First-principles data

[r2SCAN on r2SCAN+rVV10 geometries] glassy GeSe2, reaction Se-Se + HBr → Se-Br + H-Se of one molecule with one Se-Se bond, at one 2.34 Å bond picked for a low transition state and for a low product, with the attacked Se bonded to 1 Se and 1 Ge, and the leaving Se to 1 Se and 1 Ge at an angle of 101° to the bond (remark: the same calculation in r2SCAN+rVV10 missed its lab check on reaction energies; a learned potential made the glass; counted from a lower form of the glass): reaction energy ΔE referenced to the isolated molecule and the bare glass, negative if favorable = 0.17 eV